DFT results

1. CH<sub>2</sub>C(O)N(ads) on Cu(111): rev-vdW-DF2 C-O bond length within the adsorbate 1.31 Å
2. AlH2(dmap) adsorbed on Al/Ni-terminated NiAl(110), dmap: 1-dimethylamino-2-propoxide: rev-vdW-DF2 C-O bond length within the adsorbate 1.44 Å, Al-N bond length within the adsorbate 2.17 Å, longest C-N bond length within the adsorbate 1.49 Å, longest Al-H bond length within the adsorbate 1.88 Å
3. AlH2(CH3CH(CH3)O) adsorbed on Al-terminated Al3Ti(110): rev-vdW-DF2 C-O bond length within the adsorbate 1.46 Å, longest Al-H bond length within the adsorbate 1.83 Å
4. HCHO–MoSi<sub>2</sub>(110) adsorption system (tetragonal substrate, molybdenum/silicon surface termination): rev-vdW-DF2 C-O bond length within the adsorbate 1.45 Å
5. Ir(Me-amd)(CO)2 adsorbed on Ir(111), Me-amd: N,N'-dimethylacetamidinate: rev-vdW-DF2 C-O bond length within the adsorbate 1.18 Å
6. Ti(CH3CH(CH3)O)3(NH2) adsorbed on N/Ti-terminated TiN(100): rev-vdW-DF2 C-O bond length within the adsorbate 1.42 Å, Ti-N bond length within the adsorbate 2.08 Å
7. CoAl(110) slab with Al/Co termination carrying adsorbed Al(acac)I2, acac: acetylacetonate: rev-vdW-DF2 (remark: an adsorbate has partly split; some starts fell apart, so it may be short-lived) C-O bond length within the adsorbate 1.29 Å, Al-I bond length within the adsorbate 3.09 Å
8. Co(CH2CHCH2)(CO) adsorbed on Si-terminated CoSi2(111): rev-vdW-DF2 C-O bond length within the adsorbate 1.19 Å
9. MoCp(CO)(NO) adsorbed on Mo(321): rev-vdW-DF2 (remark: some starts fell apart, so it may be short-lived) C-O bond length within the adsorbate 1.44 Å, Mo-N bond length within the adsorbate 2.09 Å, N-O bond length within the adsorbate 1.42 Å
10. CH<sub>3</sub>CH(O)CH<sub>2</sub>NCH adsorbate on Ni-terminated δ-Ni<sub>2</sub>Si(100) (lattice axes b < a < c): rev-vdW-DF2 C-O bond length within the adsorbate 1.44 Å
11. AlH2(CH3CH(CH3)O) adsorbed on Al-terminated γ-TiAl(110): rev-vdW-DF2 (remark: some starts fell apart, so it may be short-lived) C-O bond length within the adsorbate 1.46 Å, longest Al-H bond length within the adsorbate 1.80 Å